Computed values

When Cu incorporated on the Ti sublattice in ordered Zr0.5Ti0.5Te2 [P2/m] (on 1 of 4 sublattice sites) is calculated with r2SCAN+D3(BJ), the lattice constant a is 6.530 angstrom, the unit-cell parameter b is 3.892 angstrom, the unit-cell edge length c is 6.768 angstrom, the average bond length at the dopant site (6 nearest neighbors) is 2.788 angstrom and the volume change per atom is -0.792 %.

When Mn incorporated on the Fe sublattice in La2FeIr3P4 [P-4m2] (on 1 of 4 sublattice sites) is calculated with PBEsol (remark: doubtful), the lattice constant a is 4.146 angstrom, the unit-cell edge length c is 9.500 angstrom, the average bond length at the dopant site (4 nearest neighbors) is 2.441 angstrom and the volume change per atom is 0.351 %.